formula; symmetry; case; theory; mean density of states in a window of roughly ±0.2 eV centred on EF [states/eV per atom]; average vF [10⁵ m/s]
TaAl; P4/nmm; on the lattice of WAl; WC; 0.740; 4.562